Calculated properties

With HSE06, we obtain for monoclinic Sn₄O₇ [P2/m] a calculated band gap of 1.00 eV.
With LDA, we obtain for Li2AcAlS4 [I-42m] a reflectance at 58.4 nm by TDDFT of 7.1 %, a reflectance at 30.4 nm by TDDFT of 0.25 %, a depth of absorption at 58.4 nm by TDDFT of 14.4 nm and a depth of absorption at 30.4 nm by TDDFT of 157.2 nm.
Calculations on orthorhombic RbGeF₃ [Pna2₁] with HSE06 yield a calculated band gap of 5.69 eV.
With Boltzmann equation in r2SCAN, we obtain for half-Heusler ZrCoAs (temperature: 300) a mean lattice thermal conductivity in r2SCAN at 300 K of 23.4 W/(m K), a lattice thermal conductivity in its worst direction at 300 K by the Boltzmann equation in r2SCAN of 23.38 W/(m K), a ratio of the best direction's lattice thermal conductivity to the worst's at 300 K by the Boltzmann equation in r2SCAN of 1.00, a mean width of the phonons, as a share of their frequency, at 300 K by the Boltzmann equation in r2SCAN of 0.43 % and a share of the lattice thermal conductivity that is tunnelling between modes at 300 K by the Boltzmann equation in r2SCAN of 0.45 %.
Calculations on tetragonal AlTa₂O₆ [P4₂/mnm] with HSE06, on the structure from r2SCAN yield an electronic permittivity of 5.89.
Calculations on orthorhombic Li₄B₃C₉ [Amm2] with r²SCAN yield a density of 2.19 g/cm³, a cohesive energy of 6.07 eV/atom and a states at Fermi level of 0.113 per eV per atom.
Calculations on cubic Y₃BiMgSe₃ [Pm3̄m] with PBEsol yield a density of 6.08 g/cm³, an energy above competing phases of 123 meV/atom and a states at Fermi level of 0.38 per eV per atom.
Calculations on RhH3 [Immm] with r2SCAN+rVV10 yield a net moment of 0.00 μB/atom.
With PET-MAD, in a cluster expansion on structures that the potential relaxed and DFT didn't, we obtain for KCaCu2Sb2 [P-3m1] (pair: Ca K) a share of antisites at 1000 K by a learned potential's cluster expansion of 0.3 % and an ordering energy by a learned potential's cluster expansion of 43 meV per atom.
With HSE06, we obtain for Cu2Ge2Te3 [R-3m] an energy of formation of -0.07 eV/atom.
Calculations on rhombohedral Li₄C₄Bi [R3̄m] (spin-orbit: if heavy) with Eliashberg theory (on r2SCAN's linear response, with PBEsol's spin-orbit correction) yield a superconducting temperature by isotropic Eliashberg theory in r2SCAN, with any correction for spin-orbit coupling of 1.1 K, a superconducting temperature by anisotropic Eliashberg theory in r2SCAN, with any correction for spin-orbit coupling of 1.1 K, an electron-phonon coupling λ in r2SCAN, with any correction for spin-orbit coupling of 0.42, a logarithmic mean energy of the phonons that couple in r2SCAN, with any correction for spin-orbit coupling of 60.0 meV, a Sommerfeld coefficient γ in r2SCAN, with any correction for spin-orbit coupling of 2.67 mJ/(mol K²) and a London penetration depth without defects in r2SCAN, with any correction for spin-orbit coupling of 68 nm.
Calculations on an orthorhombic Ca₂ReC₂(112) slab [Pnma] with r²SCAN yield a surface energy of 1.28 J/m2.